Compound	Space group	System	Theory	Remark	Result
LuSi	Cmcm	interstitial Si	r2SCAN + transition-state theory with r2SCAN vibrations	this method missed its lab check on diffusion in compounds	log₁₀ of the defect's own diffusivity parallel to a (cm²/s, not multiplied by defect concentration) at 300 °C -13.6
third transition state in the aqueous cleavage of the Zr-N bond of Zr(OH)3-NHZr(OH)3 (a cluster model of the oxidised surface of a nitride of Zr) by H2O2 (keeping its O-O bond)	-	3 further explicit waters, etchant at 1 mol/L, a path on which the metal first binds the new group; at this point: Zr-O forms and H transfer	B3LYP-D4/C-PCM	-	zirconium–nitrogen separation along the bond to the leaving group 2.362 angstrom; imaginary frequency (absolute value) 465 cm-1; zirconium–oxygen separation along the forming bond 2.176 angstrom; ∠(incoming group···central atom–leaving group) 84 degrees
HCl on Rh(111)	-	-	rev-vdW-DF2	-	ΔE_ZPE,ads 0.02 eV; adsorbate net charge from Bader charge analysis 0.06 e; change in work function due to adsorption of one adsorbate per 1.01 nm² -0.41 eV; highest harmonic wavenumber of the adsorbate 2612 cm-1
w-ZnO:Mg with Mg at 4.17% of cation sites	-	cell and ions relaxed to zero stress, single Zn46Mg2O48 SQS cell	HSE06	this method missed its lab check	theoretical VBM–CBM gap (counting any defect levels) 2.62 eV
F/NH-terminated amorphous Si3N4 (4.3 F nm⁻², 4.3 NH nm⁻²)	-	reaction Mo(CO)6 → Mo(CO)5* + CO, 1.16 nm² surface unit cell, gas-phase pressure of 10 Pa	transition-state theory on HSE06-D3(BJ)//r2SCAN+rVV10	r2SCAN+rVV10 missed its lab check on sticking probabilities; its edge-sharing tetrahedra may be unusually reactive; one patch of a glass that a learned potential made; the slab has a lower form	E_a(from adsorbed state, 250 °C) in the Arrhenius rate law 1.30 eV; log10 of the forward rate constant from the adsorbed state (s⁻¹) at 250 °C 0.6; log10 of the reverse rate constant in s⁻¹ at 250 °C 5.1; log10 of the reactive uptake coefficient at 250 °C -10.5
amorphous InGaZnO4	-	O atom (bonded to 1 In, 1 Ga and 2 Zn; 3.38 Å from the defect) at interstitial H (charge -1; as H on metal; nearest metals Zn at 1.6 Å, In at 1.9 Å, Zn at 2.6 Å, Ga at 3.0 Å and In at 3.3 Å)	r2SCAN	not checked against measurements; a learned potential made the glass; usually not the lowest form at this charge; without the cell's charged background, about 0.2 eV higher per unit of positive charge; with the core hole its sign may differ	initial-state oxygen 1s core-electron binding energy minus its mean value in the film without defects 0.26 eV; O 1s binding energy shift in the initial-state approximation, relative to the same atom without the defect -0.10 eV
4H-SiC	P63mc	interstitial Pt, net spin 0 μB at charge +2 and 1 μB at charge +1	r2SCAN	other motions may carry the capture; such barriers missed their lab check, and real ones can be far lower	Marcus-theory energy barrier to electron capture, initial charge +2 1.51 eV
heavily boron-doped 3C-SiC (F-43m, doping concentration 1.5×10²¹ cm⁻³, 3.12% Si-site substitution)	-	periodic charge-neutral doping, pristine r2SCAN lattice constants, SOC not included	LAK on r2SCAN geometries	the same calculation in HSE06 missed its lab check	hole effective mass from the plasma frequency 0.710 mₑ; unscreened plasma energy ħω_p 1.71 eV
B1 MgO	-	F substitutional on O paired with H at an interstitial site, charge 0, atom: Mg with 1 F at 1.89 Å and 5 O at 2.00 to 2.15 Å, 1.9 Å from the defect	r2SCAN ΔSCF	such values missed their lab check, which had only other elements; the frozen core may make Mg's shifts 10 to 20% too large	Mg 2p core-level shift relative to the perfect crystal 0.15 eV; initial-state contribution to the Mg 2p core-level shift relative to the perfect crystal 0.10 eV; final-state term of the Mg 2p CLS (referenced to the defect-free bulk) 0.05 eV
α-AlF3(01-12) with one extra AlF3 formula unit	-	reaction Al(PMe3)* + PMe3(g) → Al(PMe3)2* at the added Al atom (originally bonded to 5 F), periodic surface cell, 1.92 nm² in area	r2SCAN+rVV10	not checked against measurements; a state may be metastable	reaction energy of the ligand uptake step -1.46 eV
amorphous SiO2 surface bearing 4.1 OH groups per nm²	-	reaction [C2H3O2]* + Mo(NtBu)2(NMe2)2 → NMe2* + [C2H3O2]Mo(NtBu)2(NMe2) (Mo(NtBu)2(NMe2)2 = bis(tert-butylimido)bis(dimethylamido)molybdenum) at a full inhibitor layer of acetic acid (bound by AcOH + OH* → C2H3O2* + H2O; 3.4 per nm²), less one molecule per cell,, 1.45 nm² of surface per supercell	optB88-vdW//r2SCAN+rVV10	not checked against measurements; one patch of a glass that a learned potential made; the slab has a lower form	ΔE_rxn (separated reactants → adsorbed products) -1.34 eV
gaseous [TaCl5]2	-	name: tantalum pentachloride dimer	ωB97M-V//ωB97X-D3(BJ)	-	Cl 3p character of the orbital vacated on vertical ionization 98 %; RMS radius of the orbital vacated by vertical ionization 2.7 angstrom